First-principles data

Task: estimate the r²SCAN+rVV10 result for Na2Zn3SnP4 (No. 8).
Answer: density 3.99 g/cm³, energy above competing phases 21 meV/atom and cohesive energy 2.90 eV/atom

Task: estimate the r²SCAN+rVV10 result for Ca2MnO4 (No. 64).
Answer: density 4.16 g/cm³, energy above competing phases -13 meV/atom and cohesive energy 5.63 eV/atom
As measured, Ca2MnO4 (K2NiF4 type, I4/mmm) has a density of 4.067 g/cm³ (powder, 298 K, from measured lattice constants, X-ray density).

Q: What does r2SCAN meta-GGA give for TiV4W (No. 12) (no spin)?
A: The density is 8.44 g/cm³, the cohesive energy is 5.21 eV/atom and the states at Fermi level is 1.449 per eV per atom.

Q: What does r2SCAN meta-GGA give for Bi2CdO4 (P2/c)?
A: The density is 8.01 g/cm³, the energy above competing phases is 121 meV/atom and the cohesive energy is 3.59 eV/atom.